intermetallic CuAl7 [No. 47] | LDA | volume per atom 15 Å³/atom
MgHg3ZnTe5 (magnesium mercury zinc telluride) [No. 160], under 3 GPa pressure | HISS | volume per atom 31 Å³/atom
Pb4Se3Te [Cmmm] | GGA-PBEsol | volume per atom 30 Å³/atom
SrMg2P2 [I4/mmm] | HSE03 | volume per atom 23 Å³/atom
intermetallic HfTiV4Mn6 [No. 139] | GGA-PBEsol | volume per atom 12 Å³/atom
ordered Si0.75Ge0.25 [No. 225] | GGA-PBEsol | volume per atom 15 Å³/atom
intermetallic PtAg5 [No. 187] | GGA-PBEsol | volume per atom 16 Å³/atom
Mg2Cd3Se3S2 [No. 8] | GGA-PBEsol | volume per atom 26 Å³/atom